compound; symmetry; case; theory; remark; formation energy [eV per atom]; experimental value
tungsten molybdenum chromium carbide (W2MoCrC4); No. 25; -; MACE-MPA-0 (machine-learned potential); -; -0.02; -
lithium manganese tantalum oxide (Li2MnTa2O7); No. 63; -; PBE+U; -; -2.92; -
lanthanum yttrium scandium oxide (LaYSc2O6); No. 155; -; DFT (r2SCAN); doubtful: it includes the strain energy of another functional's geometry; -3.78; -
HfZrN2; P-6m2; -; DFT-PBEsol; -; -1.93; -
ordered Ta0.5Nb0.5C; No. 156; -; PET-OMAD-S (machine-learned potential); -; -0.66; -
scandium aluminum antimonide (Sc2AlSb3); No. 187; -; DFT (r2SCAN); doubtful: it includes the strain energy of another functional's geometry; -0.61; -
GeWSe4; P2/m; -; rev-vdW-DF2; -; -0.24; -
Cs2GeBrI5; No. 107; -; DFT (LDA); -; -1.21; -
Ga2AlN3; P3m1; P3m1 order with 33% unlike pairs; DFT (LDA); -; -1.08; -
CuCoAl2 intermetallic; No. 123; -; DFT (LDA); -; -0.47; -
PtCuGa6 intermetallic; No. 187; -; DFT-PBEsol; -; -0.12; -
MoTa3Co8 intermetallic; No. 156; -; MACE-MPA-0 (machine-learned potential); -; -0.17; -
ordered Na0.5Li0.5YS2; No. 2; P-1 ordering; DFT-PBEsol; doubtful: it relaxed to a cell whose proportions differ from the given one's by over 8%; -1.87; -
NiAuCu2In2 intermetallic; No. 187; -; MS2; doubtful: it includes the strain energy of another functional's geometry; 0.04; -
MgZnSbI; P3m1; -; DFT (LDA); -; -0.30; -
Hg2TiSe4; I-4; -; DFT-PBEsol; -; -0.45; -
MoIr; R-3m; -; DFT-PBE; -; -0.13; -
TiTaCoAl3 intermetallic; No. 38; -; DFT-PBE; doubtful: it includes the strain energy of another functional's geometry; -0.31; -
AlPN2; Pmma; -; MACE-MPA-0 (machine-learned potential); doubtful: it includes the strain energy of another functional's geometry; -0.16; -
ordered Cd0.25Mg0.75Te; No. 8; -; DFT (LDA); doubtful: it includes the strain energy of another functional's geometry; -0.71; -
RhCoAl2 intermetallic; No. 225; -; DFT-PBEsol; -; -0.81; -
TaZr2W4Al intermetallic; No. 123; -; DFT (r2SCAN); -; 0.21; -
palladium iridium nickel silicide (Pd3Ir2NiSi3); No. 6; -; DFT (r2SCAN); -; -0.58; -
TlGaSeTe; No. 69; -; PW91; doubtful: it includes the strain energy of another functional's geometry; -0.48; -
gallium germanide (Ga3Ge2); No. 127; -; PET-OMat-S (machine-learned potential); -; 0.17; -
VFeSb; F-43m; -; DFT (LDA); -; -0.22; -
barium zirconium tin oxide (Ba2ZrSnO6); No. 123; -; DFT-PBE; -; -2.74; -
Pb4AsTe2Br; No. 2; P-1 ordering; DFT-PBE; -; -0.42; -
HfGeO4 (hafnium germanate); No. 12; -; DFT (r2SCAN); doubtful: it includes the strain energy of another functional's geometry; -2.70; -
MnFeCo2Ni4 intermetallic; No. 25; -; PET-OMat-S (machine-learned potential); -; -0.05; -
B2 AuZn; -; -; vdW-DF-cx; -; -0.24; formation enthalpy = -46.1 kJ/mol (298 K)
TiCo6Ge3Si3; P3m1; -; PET-OMat-S (machine-learned potential); -; -0.42; -